Computed values

crystal; case; functional; remark; ¹⁷O quadrupolar coupling constant C_Q [MHz]; quadrupole asymmetry parameter η
InGaZnO₄ in the amorphous phase; "O atom (bonded to 2 In and 2 Zn; 2.61 Å from the defect) at an O vacancy holding one H (charge +1; as H on metal; the missing O was bonded to 1 In and 2 Ga; nearest metals Ga at 1.9 Å, Ga at 2.1 Å, In at 2.3 Å, Zn at 2.8 Å and Zn at 3.1 Å)"; r2SCAN; "such values missed their lab check; a learned potential made the glass; includes a lasting rearrangement of the glass"; -1.97; 0.82